compound & symmetry & case & method & conduction band minimum below the vacuum level [eV] \\
\hline
La$_{2}$YIn$_{3}$Te$_{6}$(010) surface & No. 12 & 20.0 Å thick film & DFT (PBEsol) & 3.20 \\
Cs2SrZn2S4 & C2/m & (010) surface, 8.1 Å film & hybrid DFT (HSE06) & 2.23 \\
SrGeF6 & Fm-3m & (001) surface, 12.6 Å film & N12 & 2.76 \\
CuInSTe(010) surface & No. 9 & 8.2 Å thick film & HSE03 & 3.86 \\